low-density amorphous InGaZnO4 (5.53 g/cm³), without defects; r²SCAN (remark: such values missed their lab check; a learned potential made the glass); mean size of the quadrupole coupling C_Q of ⁶⁷Zn (highest of 8 quenched samples) 26.8 MHz; scatter (1σ) of the mean size of the quadrupole coupling C_Q of ⁶⁷Zn (over 8 quenched samples) 1.8 MHz; mean size of the quadrupole coupling C_Q of ⁷¹Ga (mean over 8 quenched samples) 16.3 MHz; mean size of the quadrupole coupling C_Q of ⁷¹Ga (lowest of 8 quenched samples) 14.5 MHz; mean size of the quadrupole coupling C_Q of ⁷¹Ga (highest of 8 quenched samples) 17.5 MHz; scatter (1σ) of the mean size of the quadrupole coupling C_Q of ⁷¹Ga (over 8 quenched samples) 1.0 MHz